ordered SnZnTe1.25Se0.75 (space group #35) by rev-vdW-DF2 => refractive index at 193 nm 1.298, extinction coefficient at 193 nm 2.071
Lu4 O2 S2 Te3 (space group #5) by DFT-r2SCAN => refractive index at 193 nm 2.129, extinction coefficient at 193 nm 1.886
zinc lead selenide (ZnPbSe2) (space group #123) by DFT-r2SCAN => refractive index at 193 nm 1.115, extinction coefficient at 193 nm 1.728
YCu4Ga2 intermetallic (space group #139) by DFT-r2SCAN => refractive index at 193 nm 1.129, extinction coefficient at 193 nm 2.024